low-density a-InGaZnO4 (ρ = 5.24 g/cm³), O atom (bonded to 1 In and 2 Ga at 1.86 to 2.17 Å), defect-free, quenched sample 8 | DFT-r2SCAN (remark: such values missed their lab check; a learned potential made the glass) | quadrupole coupling C_Q of ¹⁷O 5.56 MHz | field-gradient asymmetry η 0.21